Calculated properties

| Formula | Case | Method | Remark | Aluminum-27 A-tensor principal value closest to zero [MHz] | ²⁷Al principal hyperfine constant Aii (middle in magnitude) [MHz] | Aluminum-27 A-tensor principal value with the largest magnitude [MHz] |
|---|---|---|---|---|---|---|
| theta-alumina | O vacancy paired with an Al vacancy, charge +2, spin 3/2, on the Al site with 4 O at a mean 1.77 Å and the O site with 3 Al at a mean 1.83 Å, about Cs symmetry, nucleus: Al with 6 O at 1.85 to 2.02 Å, 1.91 Å from the atom with the most spin, mean of 2 alike | DFT-HSE06 | the ground state is unsure; the isotropic part lacks core polarization | -7.07 | -8.20 | -8.42 |
| wurtzite aluminum nitride | H interstitial defect paired with a C-on-N substitution, charge -1, spin 1/2, about Cs symmetry, nucleus: Al with 3 N at 1.90 to 1.92 Å and 1 C at 1.92 Å, 3.64 Å from the atom with the most spin | DFT-HSE06 | this charge is never the stable one; the isotropic part lacks core polarization | 158 | 159 | 195 |